First-principles data

LDA gives a neutral Cu vacancy in θ-Al2Cu in I4/mcm (24-atom cell) a density of states within about 0.4 eV of the Fermi level of 0.372 states/eV per atom.

LDA gives lacunar spinel GaMo4S8 in F-43m (remark: doubtful) a density of states within about 0.4 eV of the Fermi level of 0.372 states/eV per atom.